DFT results

crystal & symmetry & case & method & remark & result \\
\hline
Ti4Fe3Pd4Sn4 & P-43m, no. 215 & - & r2SCAN & the magnetic order is undecided & net magnetization 0.11 Bohr magnetons per atom \\
Hf3Ti4Fe16In & P-43m & - & r2SCAN & - & B0 147 GPa \\
Be3Te8SeO16F12 & Pm, no. 6 & - & HSE06+D3 & - & computed electronic band gap 5.07 eV \\
FeMoCl6 & P-31m, no. 162 & transition: Néel & HSE06 fit to orders & - & Néel temperature in the mean-field approximation from a fit to HSE06 energies of magnetic configurations 553 K; θCW (HSE06, fit to magnetic configurations) -642 K; spin-wave bandwidth (HSE06, total-energy mapping) 68 meV \\
BiCu3SnS4 & P1, no. 1 & - & r²SCAN+rVV10 & - & volume per atom 20.8 Å³/atom \\
Cs8AuTl3In5Ga3 & R-3, no. 148 & - & r²SCAN+rVV10 & - & volume per atom 40.7 Å³/atom \\
Co2SbTe & P-6m2, no. 187 & - & r2SCAN & - & modulus of rigidity (G) 52 GPa; modulus of elasticity 129 GPa \\
Re3Fe4Pd (10-10) & P-6m2, no. 187 & - & r2SCAN & - & surface energy per unit area 2.37 J/m^2 \\
La2CuTiO6 & C2/c & - & HSE06 & - & computed electronic band gap 3.02 eV \\
Rb3Zr2Cl9 & P63/mmc & - & HSEsol & - & ΔHf -2.08 eV atom⁻¹ \\
V5Ni & Cmmm & - & r2SCAN & - & crystal density 6.77 g/cm^3; E_coh 4.74 eV atom⁻¹; electronic DOS g(EF) 0.978 per eV per atom \\
GaAsSe & Pbam, no. 55 & - & r2SCAN & - & modulus of rigidity (G) 11 GPa; modulus of elasticity 27 GPa \\